Computed values

vdW-DF2 run on Pt8Co (space group I4/mmm) (remark: doubtful: it includes the strain energy of another functional's geometry) finished: formation energy per atom = 0.2 eV atom⁻¹
DFT-PBEsol run on Mg6RhPt (space group C2/m) finished: unit-cell parameter a = 6.239 angstrom, cell length b = 6.239 angstrom, lattice parameter c = 8.240 angstrom
DFT (LDA) run on In2Mg4N (110) (space group I41/amd), 7.7 Å film (remark: doubtful) finished: DOS within ~0.2 eV of EF = 0.402 states/eV per atom
DFT (LDA) run on Ge3Bi2Te6 (space group Cm), Sb substituting for Te (site 4 of 6), 1 in 18 finished: DOS within ~0.4 eV of EF = 0.182 states/eV per atom
hybrid DFT (HSE06) run on MoGaO4F (100) (space group P4/nmm), 10.2 Å film finished: VBM depth below vacuum = 9.1 eV
DFT (r2SCAN) run on Ag2ZnSiO4 (space group Pc), In substituting for Zn, 1 in 4 finished: unit-cell parameter a = 5.509 angstrom, cell length b = 5.525 angstrom, lattice parameter c = 8.859 angstrom, average distance from the impurity site to the 4 nearest atoms = 2.059 angstrom, volume change per atom = 2.842 %
DFT (r2SCAN) run on Zn3GeSb4 (space group I-42m), neutral Sb on the Zn site (site 1 of 2), 32-atom cell finished: DOS within ~0.4 eV of EF = 0.361 states/eV per atom
hybrid DFT (HSE06) run on AgPt (10-10) (space group P-3m1), 9.6 Å film (remark: doubtful: the cells may differ in a second way, such as a distortion that only some of them made, so their differences needn't come from the stated change) finished: E_vac − EF = 4.8 eV
HSE12s+SOC run on Au2Ca4Sr (100) (space group P21/m), 7.6 Å film finished: E_vac − EF = 3.0 eV
DFT (r2SCAN) run on La8Ge5Sn (space group I-4), neutral interstitial Ge, 28-atom cell finished: DOS within ~0.4 eV of EF = 0.440 states/eV per atom
DFT-PBEsol run on Al3CoPtRh (space group P4mm) finished: magnetic moment = 0.1 μ_B/atom
DFT-PBEsol run on Mo2SeTe3, neutral Mo on the Se site in a sheet, 36-atom cell finished: out-of-plane distance between the outermost atoms = 4.047 angstrom, average outward displacement of the defect's nearest neighbors = 0.018 angstrom, maximum atomic displacement in the host lattice = 0.232 angstrom